{"compound": "fluorinated β-Ga2O3(010), with 11.6 F per nm²", "system": "ligand transfer F* + CH3OH → OCH3* + HF, which hands OCH3 to a top Ga atom (originally bonded to 3 F and 2 O), 1.37 nm² cell", "method": "transition-state theory on HSE06-D3(BJ)//r2SCAN+rVV10", "remark": "r2SCAN+rVV10 missed its lab check on barriers; the products lie above the transition state; the surface is metastable, as it has a lower form", "log10(k/s⁻¹) from the adsorbed state at 150 °C": -0.3, "log10(k/s⁻¹) from the adsorbed state at 250 °C": 2.3, "log10(k/s⁻¹) from the adsorbed state at 350 °C": 4.1}
{"compound": "hydroxylated m-HfO2(-111) with 2.3 terminal and 2.3 bridging OH groups per nm²", "system": "band of the bend of OH bonded to two Hf (mixed with the skeletal bend at Mo bonded to five F and two O; symmetric Mo-F stretch of F bonded to Hf and Mo; the lower in wavenumber of 2 such; one mode per cell) at the reacting site before the step O-MoF5* + H2O → O-MoF4(OH)* + HF (earlier: MoF6 binds at O-H and loses F as HF), slab model with a cell area of 1.3 nm²", "method": "r2SCAN+rVV10", "remark": "other bonds also changed, which the equation doesn't show; less sure, as it couples to atoms that were held", "fraction of the band's vibrational character from the assigned motion [%]": 38}
{"compound": "fluorite CaF2", "system": "Se_{F} center, each chemical potential set to the energy per atom of the pure element", "method": "HSE06", "remark": "not checked against measurements", "formation energy ΔE_f with the Fermi level at the center of the bandgap [eV]": 8.29, "equilibrium charge state for a mid-gap Fermi level [e]": 0.00, "formation energy at the VBM for charge state +3 [eV]": -2.03, "formation energy at the VBM for charge state +1 [eV]": 4.02, "formation energy at the VBM for charge state 0 [eV]": 8.29, "formation energy at the VBM for charge state -1 [eV]": 13.37}
{"compound": "TMS-functionalized α-cristobalite SiO2(101) with 2.4 O-TMS and 2.4 OH per nm²", "system": "N atom (in a molecule with no bond to the surface; bonded to 2 C and Sn; accepting an H bond from O) of intact adsorbed Sn(NMe2)4, adsorbed at an areal density of 0.61/nm²", "method": "HSE06 ΔSCF on r2SCAN+rVV10 geometries", "remark": "its lab check passed, but had no case like this; one of several forms of this termination; at best metastable, as a reacted form is lower", "binding energy E_b of the nitrogen 1s level with respect to the vacuum level of the surface without adsorbates (calibrated to one measured line) [eV]": 403.38}
{"compound": "zinc-blende ZnS", "space_group": "F-43m", "system": "Ag on Zn's site next to a vacancy of S, charge +1, atom: Ag with 3 S at 2.42 Å, part of the defect", "method": "r²SCAN", "ground-state Bader charge of Ag [e]": 0.34}
{"compound": "amorphous-phase Al2SiO5", "system": "reaction Si-O + H2 → Si-H + H-O of one molecule with one Si-O bond, one reaction site chosen for a low transition state: 1.57 Å bond, attacked Si 4-fold coordinated by O, leaving O linked to 1 Si and 1 Al at 147° from the bond", "method": "r2SCAN+rVV10", "remark": "this method missed its lab check on reaction energies; a learned potential made the glass; the search is unsure in glasses with a metal; the attacked bond doesn't fully break", "reaction free energy ΔG (T = 25 °C, p = 1 bar for each gas) [eV]": 1.43, "reaction free energy ΔG (T = 400 °C, p = 1 bar for each gas) [eV]": 1.93, "reaction free energy ΔG (T = 900 °C, p = 1 bar for each gas) [eV]": 2.60}
{"compound": "amorphous phase of In-Ga-Zn-O with 1:1:2 cation stoichiometry", "system": "O atom (bonded to 1 In and 3 Zn; 3.27 Å from the defect) at interstitial H (charge +1; as a hydroxyl; nearest metals Zn at 2.4 Å, Zn at 2.6 Å, Zn at 2.8 Å, Ga at 2.9 Å and In at 3.0 Å)", "method": "LAK on r2SCAN geometries", "remark": "such values missed their lab check; a learned potential made the glass; includes a lasting rearrangement of the glass", "¹⁷O quadrupole coupling C_Q (eQV_zz/h) [MHz]": -1.20}
{"compound": "zincblende ZnO with 2.08% of the anion sites occupied by S", "system": "Zn48O47S periodic cell, no epitaxial constraint, relaxed lattice", "method": "r2SCAN+rVV10", "mean net Bader charge of Zn [e]": 1.27, "mean net Bader charge of O [e]": -1.28, "mean net Bader charge of S [e]": -0.99}
{"compound": "CdS", "space_group": "P6_3mc", "system": "hexagonal wurtzite, shear plane (10-10), shear direction [-12-10], cell otherwise free to deform", "method": "PBEsol", "remark": "not checked against measurements", "γ_eng at τ_peak [%]": 24.5}
{"compound": "the reaction SiF(CH3)2* → Si(CH3)2* + F* on Pt(111)", "method": "optB88-vdW//rev-vdW-DF2", "remark": "the same calculation in rev-vdW-DF2 missed its lab check", "activation barrier relative to the adsorbed reactant [eV]": 1.61}
{"compound": "Al2SbAs", "space_group": "P-4m2", "system": "Te on As's site, an ordered alloy, with the pure elements as reservoirs", "method": "rev-vdW-DF2 with HSE06 band edges", "remark": "not checked against measurements", "formation energy ΔE_f with the Fermi level at the center of the bandgap [eV]": 0.33, "equilibrium charge state for a mid-gap Fermi level [e]": 1}
{"compound": "MgCl2-on-PtSe2 parallel bilayer in AbC CaB stacking (sites lettered from the bottom, anions in capitals)", "system": "site order bottom to top, uppercase = anion, coherently strained layers", "method": "HSE06-D3(BJ) on r2SCAN+rVV10 geometries", "remark": "not checked against measurements; sensitive to the layer spacing, which this method didn't relax", "relative stacking energy (AbC AbC taken as zero) [meV per unit cell]": 85.42}